Computed values

(110) Be₅Os surface (space group F-43m) by DFT-r2SCAN => electron work function 4.9 eV
C₂Ge₂TiZr₂ (space group P-3m1) by DFT-PBEsol => enthalpy of formation -0.7 eV/atom
Ce2TeI2 (space group R-3m) by r²SCAN+rVV10 => elongation of the equilibrium crystal habit 1, flatness of the crystal's equilibrium form 4.22, dominant facet family's share of the equilibrium crystal shape (ECS) area 65 %, weighted surface energy γ̄ (Wulff shape) 0.23 J m⁻², energy of formation of a 5 nm nanocrystal -1.511 eV/atom, degree of sphericity of the equilibrium crystal habit 0.67
(301) HfRh₂Sn surface (space group I4/mmm) by DFT-r2SCAN => γ_surf 1.5 J m⁻²
(001) GeHf₂Si surface (space group Pmma), slab: large by DFT-r2SCAN => ΔE_H* (r2SCAN) 0.25 eV
K2NaAs (space group P63/mmc) by DFT-HSE06 => calculated bandgap energy 0.7 eV
Al₂GeO₅ (space group C2/c) by DFT-r2SCAN => cell volume per atom 9 A^3/atom
GaMo₆N₂Ni₃ (space group R32) by DFT-r2SCAN => bulk elastic modulus 282 GPa
AlAs₂GaSe₄Zn₄ (space group C2) by DFT-r2SCAN => calculated smallest direct gap 1.77 eV
La₂Tl (space group P-6m2) by DFT-r2SCAN => mass per unit volume 8.05 g/cm^3, energy relative to competing phases 6 meV per atom, atomization energy per atom 3.74 eV/atom, total DOS at the Fermi energy 0.58 per eV per atom
(11-23) AlHf₂W₃ surface (space group P6₃/mmc) by DFT-r2SCAN => γ_surf 2.8 J m⁻²
La4GeN2 (space group Cmcm), (010) surface by DFT-r2SCAN => electron work function 2.5 eV
Cs3GaNb4W4O24 (space group P1) by r²SCAN+U => bulk elastic modulus 103 GPa
Ba₃Ge₂Se₂ (space group Amm2) by r²SCAN+rVV10 => net magnetization 0.0 μB/atom
BaLaNaO₆W (space group Pc), ion: O, by: vacancy, directions: 1 by HSE06 (on a learned potential's structures, which DFT didn't relax again where its forces were small, with any size correction from that potential's own relaxations, and in HSE06's lattice) => HSE06 hybrid-functional diffusion barrier of oxygen vacancies along the easiest route 1.28 eV
BeGe₂₀N₄₀Si₁₀ (space group Pm) by DFT-r2SCAN => bulk elastic modulus 212 GPa